DFT results

Calculations on SrZr3N4 [R-3m] with DFT-r2SCAN yield a magnetization M of 0.00 μB per atom.